Within r2SCAN+rVV10 on rescaled r2SCAN geometries, S trapped at a vacancy of Al in TiAl₃ in I4/mmm, tetragonal (the lowest of the inequivalent Al sites, S next to 4 Ti and 8 Al) (remark: not checked against measurements) is found to have a binding energy of interstitial S to the vacancy (positive if they attract, without zero-point energy) of 4.73 eV and a binding energy of interstitial S to the vacancy (positive if they attract, with zero-point energy from r2SCAN) of 4.76 eV.

The recoil ejection of F from the surface of initially clean amorphous HfO₂ in which O is replaced by 2 F, 0.8 per square nanometre (kick along the outward normal to the F atom, which has 2 F-Hf bonds to the surface and lies 0.57 Å below the highest atom, 1.19 nm² cell at 0 K, one trajectory after a recoil of 9.467 eV) was studied in r2SCAN molecular dynamics (remark: the fragment may still share charge with the slab where its flight was stopped; a learned potential made the glass), where its magnetic moment within the F's atomic spheres (at 5.58 fs) equals 0.00 μB, its magnetic moment within the F's atomic spheres (at 11.57 fs) equals 0.00 μB, its magnetic moment within the F's atomic spheres (at 17.05 fs) equals 0.00 μB, its magnetic moment within the F's atomic spheres (at 24.31 fs) equals 0.00 μB, its magnetic moment within the F's atomic spheres (at 32.37 fs) equals 0.00 μB and its magnetic moment within the F's atomic spheres (at 41.22 fs) equals 0.00 μB.

Within PBEsol on HSE06 geometries, a complex of a vanadium dopant on a Si site and a F dopant on a C site in 4H-SiC (4H polytype, charge 0, spin 1, on the hexagonal site of Si and the quasi-cubic site of C, about Cs symmetry, nucleus: Si with 4 C at 1.85 to 1.91 Å, 3.07 Å from the atom with the most spin, mean of 2 alike) (remark: the isotropic part lacks core polarization) is found to have an isotropic ²⁹Si hyperfine coupling a of -12.6 MHz and an axial ²⁹Si hyperfine coupling b (A∥ = a + 2b) of -0.73 MHz.

P trapped at a vacancy of Mo in MoN in Pnma, orthorhombic (P next to 3 N) was studied in r2SCAN (remark: rough, from a coarse k-mesh), where its relaxation volume equals 2.2 Å³.